First-principles data

Within DFT-LDA, ordered Sc$_{0.8}$Al$_{0.2}$N (space group C2/m) (remark: doubtful: the gap is so narrow that the bands may be crossed or inverted) is found to have a calculated minimum direct band gap of 1.184 eV. Within PBE+U, AgAuNi$_2$F$_6$ (space group Cmcm) is found to have a length of lattice vector a of 7.911 angstrom, a unit-cell edge length b of 8.093 angstrom and a cell parameter along the c axis of 7.942 angstrom. SrTiO$_3$ (space group Pm$\bar{3}$m) (fixed SrHfO$_3$ cell) was studied in PET-MAD-S 1.6+D3(BJ) (machine-learned potential), where its polycrystalline longitudinal elastic wave velocity v$_l$ equals 6.596 km s⁻¹, its isotropic aggregate V$_S$ equals 4.175 km s⁻¹ and its Debye temperature (elastic) equals 569.6 K. As measured, SrTiO3 (Pm-3m) has a Debye temperature of 433 K (oxygen-deficient, n-type). As measured, SrTiO3 (perovskite, Pm-3m) has a longitudinal speed of sound of 8.03 km/s (isotropic aggregate). As measured, unstrained SrTiO3 (perovskite structure, Pm-3m) has a transverse speed of sound of 4.78 km/s (polycrystal). Within DFT (PBE), ordered CoGe$_{0.25}$Si$_{0.75}$ (space group R3) (pressurized to 4.5 GPa) is found to have a length of lattice vector a of 6.278 angstrom, a cell parameter along the c axis of 7.749 angstrom, a mass per unit volume of 7.395 g cm⁻³, an avg. NN distance r$_{NN}$ of 2.321 angstrom, a distance from silicon to the closest atom in its first coordination shell of 2.309 angstrom and a maximum distance from Si to its first-shell neighbors of 2.780 angstrom.